First-principles data

SevenNet-l3i5 (machine-learned potential) run on potassium sodium niobate (space group No. 160) (remark: doubtful: the cell and its end members may not have kept one structure) finished: KNbO3–NaNbO3 mixing energy (R3m endmembers as reference) = 2.417 meV per atom